rev-vdW-DF2//r2SCAN+rVV10 run on α-cristobalite SiO2(101) with single silanols (one OH per surface Si) at 4.9 per nm², reaction O-La(C5H5)2* + O3 → O-La(C5H5)(C5H5O3)* (oxidant's insertion; following O-H* + LaCp3 → O-La(C5H5)2* + CpH; the grafted La is bonded to two O and two OH of the surface), cell cross-section 1.63 nm² parallel to the surface (remark: not checked against measurements) finished: reaction energy (from the separated reactants to the product, at the best site found) = -0.91 eV
ωB97M-V/SMD//B3LYP-D4 run on aqueous cleavage of the Ge-H bond of Ge(GeH3)3-H (a cluster model of germanium) by HF with H3O⁺, reactants plus 3 explicit H2O, preformed etchant complex conc. 1 M, direct non-adduct route (remark: this method missed its lab check) finished: Gibbs energy of the reactant complex relative to the separated reactants (25 °C) = 25.7 kJ/mol, Gibbs energy of the transition state relative to the separated reactants (Ge-F forms, Ge-H breaks and 3 H transfers, 25 °C) = 130.0 kJ/mol, Gibbs energy of the product complex relative to the separated reactants (25 °C) = 9.3 kJ/mol
r2SCAN-D4//ωB97X-D3(BJ) (ωB97X-V for some structures) run on the product complex of the gas-phase ligand exchange Ru(acac)2(CO)2 + BH3 → RuH(acac)(CO)2 + BH2OC(CH3)(CHC(CH3)(O)), singlet; acac: acetylacetonate (remark: not checked against measurements) finished: enthalpy at 298 K relative to the separated reactants = -184.8 kJ/mol
RPBE on rescaled PBEsol geometries run on Ir (Fm-3m, No. 225), surface step with line direction [1-10] on the (110) plane, no reconstruction, monolayer-high, from the (7 7 -1) vicinal surface with 13.4 Å wide terraces (remark: the same calculation in r2SCAN+rVV10 missed its lab check; not converged with the slab's thickness or the k-mesh; the unreconstructed terrace may be unstable against steps) finished: step formation energy per period = -132 meV, step formation energy per length = -48.2 meV/Å
DD-RSH-CAM run on Bi3SbTe6 (R-3m, No. 166), Te-site Br, atomically ordered alloy, substitution at the 3a Wyckoff site, 6 neighbouring Bi atoms, average site–Bi distance 3.26 Å (remark: a further charge may be stable; this method missed its lab check) finished: highest stable charge = 1 e, lowest stable charge = 0.00 e
HSE06 hybrid DFT run on bromellite (BeO), Cl–vacancy pair moving on the O sublattice, path: the lowest for long-range travel within one plane, charge +3 (remark: the pair may not be bound; not checked against measurements) finished: migration barrier = 2.50 eV
binary-encounter-Bethe (BEB) theory on G0W0 levels//ωB97X-D3(BJ) run on gaseous BH2(NHMe), name: (methylamino)borane (remark: not checked against measurements) finished: electron energy at the peak of the ionization cross section = 74 eV
r2SCAN with semicore states run on a-In-Zn-O (cation ratio In:Zn = 1:1), O atom (bonded to 2 In and 2 Zn at 2.04 to 2.21 Å), no defects, quench #7 (remark: such values missed their lab check; a learned potential made the glass) finished: quadrupole coupling C_Q of ¹⁷O = -3.47 MHz
r2SCAN meta-GGA run on NbSi2 (P6_222, No. 180), Nb-site W, rich limits from the elemental reference phases or the onset of spontaneous vacancy formation, neglecting secondary compound phases (remark: not checked against measurements) finished: solution energy (Nb-rich, W from bulk W) = 0.89 eV, solution energy (Si-rich, W from bulk W) = -0.72 eV
r2SCAN+rVV10 run on adsorbate-free Ru (0001) facet, Si atom (in C3H9Si; bonded to 3 C, and to 3 Ru of the surface) of the adsorbed product of the step SiMe3(NMe2) → SiMe3* + NMe2*, adsorbed at a surface density of 0.99 × 10¹⁴ per cm² (remark: the product may have lower forms) finished: shortest bond length Si-C = 1.89 Å, longest bond length Si-C = 1.93 Å, shortest bond length Si-Ru (to the surface) = 2.43 Å, longest bond length Si-Ru (to the surface) = 2.66 Å, height above the adsorbate-free surface's top heavy atom = 2.1 Å
DD-r2SCAN run on 4H-CSi, Ga-O pair (Ga_Si–O_i), most stable configuration of each charge state (remark: not checked against measurements) finished: relaxation volume (charge 0) = 14.4 Å³, slope of the formation energy with tensile biaxial strain in the (001) plane (charge 0) = -320 meV/%, slope of the formation energy with tensile strain under uniaxial stress along [100] (charge 0, minimum over orientations) = -154 meV/%, slope of the formation energy with tensile strain under uniaxial stress along [100] (charge 0, maximum over orientations) = -75 meV/%
r2SCAN on r2SCAN+rVV10 geometries run on hydroxylated m-ZrO2(001) slab with 7.5 bridge-bonded OH per nm² of surface, Hf atom (in C6H17HfN2O; bonded to 2 N and O, and to 3 O of the surface) of the adsorbed product of the step O-Hf(NEtMe)3* + H2O → O-Hf(NEtMe)2(OH)* + HNEtMe (earlier: Hf(NEtMe)4 binds at O-H and loses NEtMe as HNEtMe), adsorbed at a surface density of 0.93 × 10¹⁴ per cm² (remark: the product may have lower forms) finished: Bader charge of Hf (ground state) = 2.55 e, Bader charge of Hf (with the core hole, counting its charge) = 2.61 e, adsorbate's gain of Bader electrons with the core hole (which overstates the charge transfer) = 0.31
r2SCAN ΔSCF on r2SCAN+rVV10 geometries run on adsorbate-free Ta (110) facet, N atom (bonded to H and 2 Si, and to Ta of the surface) of intact adsorbed SiMe3(NHSiMe3), adsorbed at a surface density of 0.81 × 10¹⁴ per cm² (remark: not checked against measurements) finished: core-level N 1s binding-energy shift (relative to N bonded to H and 2 Si in gaseous SiMe3(NHSiMe3), after adding the adsorbate-free surface's work function) = 0.66 eV, initial-state part of the N 1s shift (relative to N bonded to H and 2 Si in gaseous SiMe3(NHSiMe3), after adding the adsorbate-free surface's work function) = 3.08 eV, final-state (screening) part of the N 1s shift (relative to N bonded to H and 2 Si in gaseous SiMe3(NHSiMe3), after adding the adsorbate-free surface's work function) = -2.42 eV
r2SCAN+rVV10 run on adsorbed Fe monomer on ML 1T-SnS2 (remark: may depend on the cell and k-mesh) finished: distance to the nearest S atom (at the easiest hop's saddle) = 2.18 Å, height above the clean surface's outermost atom (at the easiest hop's saddle) = 0.52 Å, Bader charge (at the easiest hop's saddle) = 0.80 e, magnitude of its Hirshfeld spin moment (at the easiest hop's saddle) = 2.97 μB
HSE06 hybrid DFT run on Cl dopant at the O site of amorphous Ga-Zn-O with cation ratio Ga:Zn = 2:1 (remark: a learned potential made the glass; not checked against measurements) finished: standard deviation over sites of the reaction energy of filling the O vacancy (from ½Cl2, charge 0 when empty and +1 when filled, Fermi level at the conduction band minimum) = 0.38 eV, standard deviation over sites of the reaction energy of filling the O vacancy (from ½Cl2, charge +2 when empty and +1 when filled, Fermi level at the conduction band minimum) = 0.20 eV
PBEsol on HSE06 geometries run on wurtzite AlN (P6_3mc, No. 186), Al-site Pd, charge +2, spin 1/2, about Cs symmetry, nucleus: Al with 4 N at 1.87 to 1.96 Å, 3.21 Å from the atom with the most spin, mean of 2 alike (remark: the isotropic part lacks core polarization) finished: isotropic ²⁷Al hyperfine coupling a = 4.80 MHz, axial ²⁷Al hyperfine coupling b (A∥ = a + 2b) = 0.87 MHz
HSE06//r2SCAN+rVV10 run on amorphous Si2N2O whose surface holds 1.7 NH2, 3.4 OH and 3.4 NH per nm², following adsorption of 6.8 HCl per nm², simulation cell with a 1.18 nm² cross-section parallel to the surface (remark: a rebuilt layer, which a real surface needn't reach; one patch of a glass that a learned potential made; the starting surface has a lower form) finished: shift of the vacuum level from the unmodified surface (against the potential deep in the slab) = 1.33 eV
DD-PBE0 on HSE06 geometries run on alpha-Al2O3, C-Ca pair (C_O–Ca_Al), charge -1, spin 1, about C1 symmetry, nucleus: Al with 5 O at 1.86 to 2.01 Å and 1 C at 1.94 Å, 1.94 Å from the atom with the most spin (remark: the isotropic part lacks core polarization) finished: isotropic ²⁷Al hyperfine coupling a = 28.2 MHz, axial ²⁷Al hyperfine coupling b (A∥ = a + 2b) = 5.29 MHz
RPBE on r2SCAN geometries run on CW (P-6m2, No. 187), C-site Bi, rich limits from the elemental reference phases or the onset of spontaneous vacancy formation, neglecting secondary compound phases (remark: not checked against measurements) finished: solution energy (W-rich, Bi from bulk Bi) = 11.08 eV, solution energy (C-rich, Bi from bulk Bi) = 11.49 eV
r2SCAN on r2SCAN+rVV10 geometries run on chlorine-passivated Si(100)-2×1 surface with a single Cl on every dimer atom, Cl atom (in Cl2S, which has no bond to the surface; bonded to S; one of 2 alike) of reacted SOCl2 (split into Cl2S (with no bond to the surface) and O (on Si)), adsorbed at a surface density of 0.85 × 10¹⁴ per cm² (remark: other products may be lower; less sure, as electrons probably drifted into a level that the hole pulls down) finished: Bader charge of Cl (with the core hole, counting its charge) = 0.26 e, adsorbate's gain of Bader electrons with the core hole (which overstates the charge transfer) = 0.11
rev-vdW-DF2 run on elementary step CH3CCH* → CH2CCH* + H* at the Al/Ru-terminated (110) surface of RuAl (remark: not checked against measurements) finished: reaction energy (each species adsorbed separately) = 0.31 eV
HSE06-D3(BJ)//r2SCAN+rVV10 run on fivefold-coordinated site on the α-AlF3 (01-12) surface, reaction Al(tfac)3* → Al vacancy + Al(tfac)3(g) (tfac = trifluoroacetylacetonate) at a top Al atom (originally bonded to 5 F), simulation cell with a 1.92 nm² cross-section parallel to the surface (remark: not checked against measurements; a state may be metastable; crowded by its periodic images) finished: desorption energy of the etch product = 3.08 eV
LAK ΔSCF on r2SCAN geometries run on amorphous In-Ga-Zn-O (In:Ga:Zn = 1:3:2), Zn atom (neighbours O at 1.93, 1.97, 2.04 and 2.16 Å; nearest metal Zn at 2.68 Å; 3.68 Å from the defect) at interstitial H (charge +1; as a hydroxyl; nearest metals Ga at 2.4 Å, In at 2.6 Å, Ga at 2.7 Å, Zn at 2.9 Å and Ga at 3.2 Å) (remark: not checked against measurements; a learned potential made the glass; without the cell's charged background, about 0.2 eV higher per unit of positive charge) finished: core-level Zn 2p binding-energy shift (relative to its element's mean in the defect-free film) = 0.24 eV
RPBE run on bulk diffusion of F in Rh (remark: the same calculation in r2SCAN missed its lab check) finished: migration barrier of the pair of substitutional F and a vacancy on Rh sites = 1.81 eV, migration barrier of the interstitial F = 0.80 eV